{"compound": "solid Co(C7H9N)2(hfac)2 (C7H9N has SMILES CCc1ccncc1)", "system": "disordered molecular crystal modeled as ordered, space group P21/c, 2 formula units in the primitive cell", "method": "rev-vdW-DF2", "remark": "this method missed its lab check on differences between like compounds; this functional's sublimation energies depend on the pseudopotentials", "magnitude of the static lattice energy (vibrations neglected) [kJ/mol]": 165.5, "estimated sublimation enthalpy ΔH_sub at 298 K (static ΔE_sub − 2RT) [kJ/mol]": 160.6, "crystal dissociation energy into unrelaxed monomers [kJ/mol]": 181.9, "energy change on relaxing an isolated molecule from its crystal geometry [kJ/mol]": -16.3}